Calculated properties

According to r2SCAN meta-GGA, interstitial W (W_i) diffusion in bromellite (BeO) (path: the lowest for long-range travel within one plane, charge +2) (remark: a rival form or path lies close; the supercell may bias an open shell's anisotropy; it may have changed its form; not checked against measurements) has an activation energy for migration under +2% biaxial strain in the (001) plane of 1.623 eV and an Em under [100] uniaxial stress at +1% strain (most favourable orientation) of 1.584 eV. According to r2SCAN meta-GGA, Ca migration by the interstitial mechanism in hexagonal La2O3 in P-3m1 (path: the lowest for long-range travel within one plane, charge +2) (remark: it may have changed its form; not checked against measurements) has an activation energy for migration under +2% biaxial strain in the (001) plane of 2.139 eV.